| crystal | symmetry | case | method | largest shift of a host atom [Å] |
|---|---|---|---|---|
| WPt$_2$Cu | P4/mmm | neutral interstitial oxygen atom (O$_{i}$), 32-atom cell | r2SCAN | 0.231 |